DFT results

NiPdSi₂ (space group #31) (+1% uniaxial strain along [001]) was studied in PBEsol, where its cell volume per atom equals 13.3 A^3/atom.
Nb3N5 (space group Cmcm) (+2.4% uniaxial strain along [100]) was studied in CHGNet 0.3.0 (machine-learned potential), where its cell volume per atom equals 13.4 A^3/atom.
CoNi₅Y₂ (space group #160) was studied in PBE, where its cell volume per atom equals 14.4 A^3/atom.
Within PBE, Cd2SeTe (space group R-3m) is found to have a cell volume per atom of 26.0 A^3/atom.